Task: estimate the PBE0-D3(BJ)//ωB97X-D3(BJ) result for dissociative ionization of gaseous Nb(SH)$_5$ to Nb(SH)$_4$⁺ + SH + 2e⁻ by electron impact (remark: not checked against measurements).
Answer: thermochemical threshold E$_{th}$(0 K) 9.33 eV

Q: What does ωB97M-V//ωB97X-D3(BJ) give for the gas-phase dissociative ionization e⁻ + SnCl(NMe2) → Sn(NMe2) + Cl⁺ + 2 e⁻ (remark: not checked against measurements)?
A: The thermochemical threshold E$_{th}$(0 K) is 17.12 eV.

Task: estimate the PBE0-D3(BJ)//ωB97X-D3(BJ) result for dissociative electron attachment to gas-phase TaH$_2$F yielding F⁻ and TaH$_2$ (remark: not checked against measurements; a ground state's spin is unsure).
Answer: thermochemical threshold E$_{th}$(0 K) 3.51 eV

Task: estimate the B2GP-PLYP-D3(BJ)//ωB97X-D3(BJ) result for the gas-phase ion-pair formation e⁻ + FeCpCl → FeCp⁺ + Cl⁻ + e⁻ (remark: not checked against measurements).
Answer: thermochemical threshold E$_{th}$(0 K) 7.88 eV

Q: What does PBE0-D3(BJ)//ωB97X-D3(BJ) give for the electron-induced loss of a singly charged chlorine cation from gas-phase SbCl$_3$(PH$_3$) leaving neutral SbCl$_2$(PH$_3$) and 2 free electrons (remark: not checked against measurements)?
A: The thermochemical threshold E$_{th}$(0 K) is 16.36 eV.

Q: What does r2SCAN-D4//ωB97X-D3(BJ) give for the fragmentation of gaseous AlCl2(OH) into AlCl2 and OH⁻ upon electron capture (remark: not checked against measurements)?
A: The thermochemical threshold E$_{th}$(0 K) is 3.61 eV.

Q: What does B2GP-PLYP-D3(BJ)//ωB97X-D3(BJ) give for the electron-induced fragmentation of a free Ti(NH$_3$) molecule into a singly charged titanium cation, neutral NH$_3$ and 2 outgoing electrons (remark: not checked against measurements)?
A: The thermochemical threshold E$_{th}$(0 K) is 7.42 eV.

Task: estimate the r2SCAN-D4//ωB97X-D3(BJ) result for the gas-phase dissociative electron attachment e⁻ + Si(NMe2)3(NEtMe) → Si(NMe2)2(NEtMe)⁻ + NMe2 (remark: not checked against measurements).
Answer: thermochemical threshold E$_{th}$(0 K) 2.93 eV

Task: estimate the B2GP-PLYP-D3(BJ)//ωB97X-D3(BJ) result for the gas-phase dissociative ionization e⁻ + InMe(iBu) → In(iBu)⁺ + CH3 + 2 e⁻ (remark: not checked against measurements).
Answer: thermochemical threshold E$_{th}$(0 K) 7.79 eV

Task: estimate the B2GP-PLYP-D3(BJ)//ωB97X-D3(BJ) result for the gas-phase ion-pair formation e⁻ + BH2(vinyl) → BH2⁺ + C2H3⁻ + e⁻ (remark: not checked against measurements).
Answer: thermochemical threshold E$_{th}$(0 K) 12.57 eV

Q: What does r2SCAN-D4//ωB97X-D3(BJ) give for dissociative ionization of gaseous HfCl$_4$(C$_2$H$_4$) to HfCl$_4$⁺ + C$_2$H$_4$ + 2e⁻ by electron impact (remark: not checked against measurements)?
A: The thermochemical threshold E$_{th}$(0 K) is 11.37 eV.

Task: estimate the CCSD(T)//ωB97X-D3(BJ) result for dissociative ionization of gaseous Si(SH)$_3$ to Si(SH)$_2$⁺ + SH + 2e⁻ by electron impact (remark: not checked against measurements).
Answer: thermochemical threshold E$_{th}$(0 K) 10.60 eV

Task: estimate the PBE0-D3(BJ)//ωB97X-D3(BJ) result for the gas-phase electron-impact dissociative ionization Ir(NH$_2$) + e⁻ → NH$_2$⁺ + Ir + 2e⁻ (remark: not checked against measurements).
Answer: thermochemical threshold E$_{th}$(0 K) 14.13 eV

Task: estimate the CCSD(T)//ωB97X-D3(BJ) result for the gas-phase ion-pair formation e⁻ + AlH2Ph → AlH2⁺ + Ph⁻ + e⁻ (remark: not checked against measurements).
Answer: thermochemical threshold E$_{th}$(0 K) 9.99 eV

Task: estimate the PBE0-D3(BJ)//ωB97X-D3(BJ) result for the gas-phase dissociative ionization e⁻ + W(NMe2) → W⁺ + NMe2 + 2 e⁻ (remark: not checked against measurements).
Answer: thermochemical threshold E$_{th}$(0 K) 10.95 eV

Task: estimate the ωB97M-V//ωB97X-D3(BJ) result for the gas-phase dissociative ionization e⁻ + WF3(OH) → WF2(OH)⁺ + F + 2 e⁻ (remark: not checked against measurements; a ground state's spin is unsure; spin-contaminated).
Answer: thermochemical threshold E$_{th}$(0 K) 13.14 eV

Q: What does CCSD(T)//ωB97X-D3(BJ) give for the electron-induced loss of a singly charged sulfur cation from gas-phase S$_3$ leaving neutral S$_2$ and 2 free electrons (parent molecule: trisulfur) (remark: not checked against measurements; spin-contaminated)?
A: The thermochemical threshold E$_{th}$(0 K) is 12.73 eV.

Task: estimate the PBE0-D3(BJ)//ωB97X-D3(BJ) result for the gas-phase dissociative ionization e⁻ + APTES → CH3CH2OSi(OCH2CH3)CH2CH2CH2NH2 + OEt⁺ (rearranged) + 2 e⁻ (parent molecule: (3-aminopropyl)triethoxysilane) (remark: not checked against measurements).
Answer: thermochemical threshold E$_{th}$(0 K) 11.21 eV

Q: What does CCSD(T)//ωB97X-D3(BJ) give for the electron-induced loss of a singly charged chlorine cation from gas-phase HCOCl leaving neutral HCO and 2 free electrons (remark: not checked against measurements)?
A: The thermochemical threshold E$_{th}$(0 K) is 16.38 eV.

Q: What does B2GP-PLYP-D3(BJ)//ωB97X-D3(BJ) give for the reaction CH$_2$CN(g) + e⁻ → CH$_2$C⁻(g) + N(g) (parent molecule: cyanomethyl radical) (remark: not checked against measurements)?
A: The thermochemical threshold E$_{th}$(0 K) is 5.95 eV.

Q: What does r2SCAN-D4//ωB97X-D3(BJ) give for the gas-phase dissociative electron attachment e⁻ + Zr(MeCp)2Me(OMe) → Zr(MeCp)2Me + OCH3⁻ (remark: not checked against measurements)?
A: The thermochemical threshold E$_{th}$(0 K) is 2.79 eV.

Task: estimate the r2SCAN-D4//ωB97X-D3(BJ) result for the gas-phase ion-pair formation e⁻ + Se(SiMe3)2 → Se(SiMe3)⁻ + SiMe3⁺ + e⁻ (remark: not checked against measurements).
Answer: thermochemical threshold E$_{th}$(0 K) 7.28 eV

Q: What does ωB97M-V//ωB97X-D3(BJ) give for the gas-phase dissociative ionization e⁻ + SiMe2(NHtBu) → SiMe(NHtBu)⁺ + CH3 + 2 e⁻ (remark: not checked against measurements)?
A: The thermochemical threshold E$_{th}$(0 K) is 9.44 eV.

Q: What does PBE0-D3(BJ)//ωB97X-D3(BJ) give for the gas-phase dissociative ionization e⁻ + InMeF(dmp) → InMeF + dmp⁺ (rearranged) + 2 e⁻ (dmp: 3-dimethylaminopropyl) (remark: not checked against measurements)?
A: The thermochemical threshold E$_{th}$(0 K) is 8.21 eV.

Task: estimate the CCSD(T)//ωB97X-D3(BJ) result for the gas-phase DI channel e⁻ + CF$_3$CHFCHF$_2$ → 2e⁻ + CF$_3$CHFCHF⁺ + F (parent molecule: 1,1,1,2,3,3-hexafluoropropane).
Answer: thermochemical threshold E$_{th}$(0 K) 14.02 eV

Q: What does r2SCAN-D4//ωB97X-D3(BJ) give for the gas-phase ion-pair formation e⁻ + LaCl2(OMe) → LaCl2⁺ + OCH3⁻ + e⁻ (remark: not checked against measurements)?
A: The thermochemical threshold E$_{th}$(0 K) is 9.28 eV.

Q: What does r2SCAN-D4//ωB97X-D3(BJ) give for the gas-phase electron-impact dissociative ionization CoCl(CO) + e⁻ → CO⁺ + CoCl + 2e⁻ (remark: not checked against measurements)?
A: The thermochemical threshold E$_{th}$(0 K) is 16.16 eV.

Task: estimate the CCSD(T)//ωB97X-D3(BJ) result for dissociative electron attachment to gas-phase CF$_2$ClI yielding Cl⁻ and CF$_2$I (remark: not checked against measurements).
Answer: thermochemical threshold E$_{th}$(0 K) -0.17 eV

Q: What does ωB97M-V//ωB97X-D3(BJ) give for the gas-phase dissociative electron attachment e⁻ + SeH(SH) → Se(SH) + H⁻ (remark: not checked against measurements)?
A: The thermochemical threshold E$_{th}$(0 K) is 2.07 eV.

Q: What does ωB97M-V//ωB97X-D3(BJ) give for the gas-phase dissociative ionization e⁻ + TiCl3(OH) → TiCl2(OH)⁺ + Cl + 2 e⁻ (remark: not checked against measurements)?
A: The thermochemical threshold E$_{th}$(0 K) is 12.39 eV.

Task: estimate the r2SCAN-D4//ωB97X-D3(BJ) result for the gas-phase dissociative ionization e⁻ + SbH2(OMe) → SbH(OMe) + H⁺ + 2 e⁻ (remark: not checked against measurements).
Answer: thermochemical threshold E$_{th}$(0 K) 16.26 eV

Task: estimate the PBE0-D3(BJ)//ωB97X-D3(BJ) result for the gas-phase ion-pair formation e⁻ + AlMe2(NHMe) → AlMe(NHMe)⁺ + CH3⁻ + e⁻ (remark: not checked against measurements).
Answer: thermochemical threshold E$_{th}$(0 K) 9.87 eV